DFT results

amorphous Sb22Se78 | r2SCAN with HSE06's shift | calculated optical band gap (Tauc): 1.442 eV | refractive index n at λ = 1550 nm: 2.868
glassy Sb₄₇Te₂₀Se₃₃ | r2SCAN with HSE06's shift (remark: a learned potential made the glass; this method failed a lab check: Tauc gap, between like materials) | calculated optical band gap (Tauc): 0.873 eV
glassy 70Bi₂O₃-30Nb₂O₅ (mol%) | r2SCAN with HSE06's shift (remark: a learned potential made the glass) | calculated optical band gap (Tauc): 3.498 eV | refractive index n at λ = 633 nm: 2.360
glassy 57B₂O₃·31La₂O₃·12Al₂O₃ | r2SCAN+U with HSE06's shift (remark: a learned potential made the glass) | calculated optical band gap (Tauc): 6.279 eV | refractive index n at λ = 633 nm: 1.752
glassy Sb₂₈Se₇₂ | r2SCAN with HSE06's shift | calculated optical band gap (Tauc): 1.402 eV | refractive index n at λ = 1550 nm: 3.026
glassy Ga₂₉Se₇₁ | r2SCAN with HSE06's shift | calculated optical band gap (Tauc): 1.524 eV
glassy Ge₂₀Si₂₈Sb₁₈Se₃₄ | r2SCAN with HSE06's shift (remark: a learned potential made the glass; this method failed a lab check: Tauc gap, between like materials) | calculated optical band gap (Tauc): 0.889 eV
amorphous Sb34Ge27Se39 | r2SCAN with HSE06's shift (remark: a learned potential made the glass; this method failed a lab check: Tauc gap, between like materials) | calculated optical band gap (Tauc): 0.593 eV
glassy Sb₂₀Te₆₆Se₁₄ | r2SCAN with HSE06's shift | calculated optical band gap (Tauc): 0.704 eV
glassy As₁₀Sb₂₁Se₆₉ | r2SCAN with HSE06's shift | calculated optical band gap (Tauc): 1.425 eV | refractive index n at λ = 1550 nm: 2.937
amorphous Sb32Se68 | r2SCAN with HSE06's shift | calculated optical band gap (Tauc): 1.492 eV | refractive index n at λ = 1550 nm: 3.025
amorphous Si83La17 oxide | r2SCAN+U with HSE06's shift (remark: a learned potential made the glass) | calculated optical band gap (Tauc): 6.695 eV | refractive index n at λ = 633 nm: 1.578